DFT results

DFT-r2SCAN gives the 24 In atoms in amorphous In-Ga-O with In:Ga = 1:2 (sample 5, generated by quenching, no defect introduced) (remark: not checked against measurements; a learned potential made the glass) a mean initial-state 1s binding energy of the 15 In atoms bound to 5 O minus that of all In atoms of 0.05 eV and a mean initial-state 1s binding energy of the 9 In atoms bound to 6 O minus that of all In atoms of -0.08 eV.